Calculated properties

Formula	System	Theory	Remark	Result
amorphous InGaZnO4 of low density (5.53 g/cm³)	O atom (bonded to 1 In, 1 Ga and 2 Zn; to 1 In, 1 Ga and 1 Zn without the defect; 3.41 Å from the defect) at interstitial H (charge +1; as a hydroxyl; nearest metals Ga at 2.3 Å, Zn at 2.6 Å, Zn at 2.9 Å, Zn at 3.6 Å and Zn at 3.6 Å)	r2SCAN	such values missed their lab check; a learned potential made the glass; includes a lasting rearrangement of the glass	¹⁷O QCC (C_Q) -2.88 MHz; η (EFG) 0.64
hydrogen-terminated Si0.5Ge0.5 (100)-(2×1) with singly capped dimer atoms, modified by adding 0.8 × 10¹⁴ cm⁻² of HF	recoil ejection of H from the surface, outermost H atom with 1 H-Ge bond to the surface, recoil along the outward surface normal, 1.22 nm² cell, 0 K	r2SCAN	not checked against measurements	energy cost of removing a neutral hydrogen atom with all atomic positions fixed 3.18 eV